With HSE06 on r²SCAN geometries, we obtain for an O atom (bonded to 1 Ga and 2 Zn; 2.91 Å from the defect) at interstitial H (charge +1; as a hydroxyl; nearest metals Ga at 2.5 Å, Ga at 2.6 Å, In at 2.6 Å, Ga at 2.9 Å and Zn at 3.1 Å) in a-InGaZnO4 (remark: such values missed their lab check; a learned potential made the glass) a quadrupole coupling C_Q of ¹⁷O of 5.16 MHz.